amorphous Al2O3 with 7.2 OH per 100 Å² of surface, acetic acid adsorbed, supercell area 1.11 nm², p_gas = 10 Pa by transition-state theory on ωB97M-V//r²SCAN+rVV10 (remark: not checked against measurements; includes a surface proton's move; one patch of a glass that a learned potential made; the slab has a lower form) -> log₁₀ of the equilibrium fractional surface coverage of the undissociated molecule at 250 °C, reactions excluded -0.9
pristine Ru(0001), (cyclopentadienyl)tris(dimethylamido)hafnium adsorbed, supercell area 1.01 nm², p_gas = 10 Pa by transition-state theory on r²SCAN+rVV10 (remark: crowded by its periodic images) -> log₁₀ of the equilibrium fractional surface coverage of the undissociated molecule at 250 °C, reactions excluded 0.0
amorphous SiO2 with 4.1 OH per 100 Å² of surface, tricarbonyl(trimethylenemethane)ruthenium adsorbed on a full inhibitor layer of 2,2,6,6-tetramethyl-3,5-heptanedione (enol) (bound by Hthd + OH* → C11H19O2* + H2O; 1.4 per nm²), supercell area 1.45 nm², p_gas = 10 Pa by transition-state theory on ωB97M-V//r²SCAN+rVV10 (remark: not checked against measurements; one patch of a glass that a learned potential made; the reference layer relaxed to a lower form; the slab has a lower form; with estimated vibrations) -> log₁₀ of the equilibrium fractional surface coverage of the undissociated molecule at 250 °C, reactions excluded -8.8
amorphous HfO2 with 6.7 OH per 100 Å² of surface, HfCl4 adsorbed on a full inhibitor layer of 3-hexyne (bound by hexyne + H* → C6H11*; 2.5 per nm²), less one molecule per cell,, supercell area 1.19 nm², p_gas = 10 Pa by transition-state theory on r²SCAN+rVV10 (remark: not checked against measurements; one patch of a glass that a learned potential made; with estimated vibrations) -> log₁₀ of the equilibrium fractional surface coverage of the undissociated molecule at 250 °C, reactions excluded 0.0
non-crystalline Si3N4 with 4.3 surface NH2 and 4.3 surface NH per square nanometer, tricarbonyl(trimethylenemethane)ruthenium adsorbed on a full inhibitor layer of benzoic acid (bound by PhCOOH + NH2* → C7H5O2* + NH3; 4.3 per nm²), less one molecule per cell,, supercell area 1.16 nm², p_gas = 10 Pa by transition-state theory on r²SCAN+rVV10 (remark: not checked against measurements; one patch of a glass that a learned potential made; the slab has a lower form; with estimated vibrations) -> log₁₀ of the equilibrium fractional surface coverage of the undissociated molecule at 250 °C, reactions excluded -8.9
pristine W(110), MoCl5 adsorbed on a full inhibitor layer of trimethoxy(propyl)silane (bound by Si(nPr)(OMe)3 → SiC5H13O2* + CH2O* + ½ H2; 2.0 per nm²), less one molecule per cell,, supercell area 1.48 nm², p_gas = 10 Pa by transition-state theory on optB88-vdW//r²SCAN+rVV10 (remark: not checked against measurements; its electronic state is in doubt; the reference layer relaxed to a lower form; with estimated vibrations) -> log₁₀ of the equilibrium fractional surface coverage of the undissociated molecule at 400 °C, reactions excluded 0.0
bare TiN(100) slab, (1-ethyl-1,4-cyclohexadiene)(ethylbenzene)ruthenium adsorbed on a full inhibitor layer of butanethiol (bound by BuSH → C4H9S* + ½ H2; 5.6 per nm²), less one molecule per cell,, supercell area 1.78 nm², p_gas = 10 Pa by transition-state theory on rev-vdW-DF2//r²SCAN+rVV10 (remark: not checked against measurements; the reference layer relaxed to a lower form; with estimated vibrations) -> log₁₀ of the equilibrium fractional surface coverage of the undissociated molecule at 250 °C, reactions excluded -10.6
bare Cu(111), HfCl4 adsorbed on a full inhibitor layer of 1-hexyne (bound by BuCCH → C6H9* + ½ H2; 6.1 per nm²), less one molecule per cell,, 1.48 nm² cell, gas at 10 Pa by transition-state theory on r²SCAN+rVV10 (remark: not checked against measurements; the adsorbed precursor has a lower state, perhaps behind a barrier; with estimated vibrations) -> log₁₀ of the equilibrium fractional surface coverage of the undissociated molecule at 250 °C, reactions excluded -8.2
clean C54-TiSi2(001) surface, HfCl4 adsorbed on a full inhibitor layer of butylphosphonic acid (bound by BuPO3H2 → PC4H10O3* + H*; 3.8 per nm²), supercell area 1.57 nm², p_gas = 10 Pa by transition-state theory on optB88-vdW//r²SCAN+rVV10 (remark: not checked against measurements; the slab has a lower form; with estimated vibrations) -> log₁₀ of the equilibrium fractional surface coverage of the undissociated molecule at 250 °C, reactions excluded -1.1
amorphous TiO2 with 4.1 OH per 100 Å² of surface, HfCl4 adsorbed on a full inhibitor layer of trimethoxy(propyl)silane (bound by Si(nPr)(OMe)3 + H* → SiC5H13O2* + CH4O; 2.0 per nm²), supercell area 1.46 nm², p_gas = 10 Pa by transition-state theory on r²SCAN+rVV10 (remark: not checked against measurements; it binds more strongly between the inhibitors; one patch of a glass that a learned potential made; with estimated vibrations) -> log₁₀ of the equilibrium fractional surface coverage of the undissociated molecule at 250 °C, reactions excluded -0.7
a-MoO3 surface (4.1 OH nm⁻²) representing the native oxide of molybdenum, tetrakis(dimethylamido)hafnium adsorbed on a full inhibitor layer of acetic acid (bound by AcOH + OH* → C2H3O2* + H2O; 4.1 per nm²), less one molecule per cell,, supercell area 1.46 nm², p_gas = 10 Pa by transition-state theory on HSE06-D3(BJ)//r²SCAN+rVV10 (remark: not checked against measurements; a structure isn't fully relaxed; its electronic state is in doubt; one patch of a glass that a learned potential made; the reference layer relaxed to a lower form; with estimated vibrations) -> log₁₀ of the equilibrium fractional surface coverage of the undissociated molecule at 250 °C, reactions excluded -0.2